Computed values

Within LAK on r²SCAN geometries, an O atom (bonded to 3 In; 3.74 Å from the defect) at an O vacancy holding one H (charge -1; as H on metal; the missing O was bonded to 1 In, 1 Ga and 2 Zn; nearest metals Zn at 1.9 Å, Ga at 1.9 Å, In at 2.3 Å, Zn at 2.4 Å and Ga at 3.5 Å) in InGaZnO4 (amorphous, low density, 5.53 g/cm³) (remark: such values missed their lab check; a learned potential made the glass; it may ionize in a larger cell; metals trap two of the electrons, and in HSE06 such forms are almost never as stable as charge +1) is found to have an electric quadrupole coupling constant C_Q of the O-17 nucleus of 4.73 MHz.